Calculated properties

Calculations on v_Si^0 in TaMn2Si [Fm-3m] (32-atom simulation cell) with DFT (r2SCAN) yield a mean outward shift of the defect site's first shell of neighbours of -0.081 Å and a largest shift of a host atom of 0.081 Å.
With hybrid DFT (HSE06), we obtain for W2Mo4C5Si [P3m1] a bulk modulus of 359 GPa.
Calculations on v_O^0 (site 2 of 7) in Na2Ti6O13 [C2/m] (42-atom simulation cell) with DFT (r2SCAN) yield a net spin moment of the cell of 2 μB and a largest spin moment on one atom of 0.370 μB.
Calculations on a (10-10) film of Sc3RhNi2Sn3 (about 13 Å thick (on the ordered crystal's own axes)) with optB88-vdW yield a density of states within about 0.2 eV of the Fermi level of 0.636 states/eV per atom.
With DFT (r2SCAN), we obtain for the MgIrGe (100) surface [P4/nmm] (10.2 Å thick) a calculated band gap of 0.00 eV.
Calculations on SiGe4C3 [I-42m] with DFT (r2SCAN) yield an elastic Debye temperature of 643.8 K.
Calculations on the KLi2AsBr6 (11-20) surface [R-3] (13.4 Å thick) with hybrid DFT (HSE06) yield an ionization potential of 7.31 eV.
Calculations on P_As in Sc8CAs3S3 [R-3m] (1/6 substitution) with r2SCAN+D3(BJ)-ATM yield a density of states within about 0.4 eV of the Fermi level of 0.497 states/eV per atom.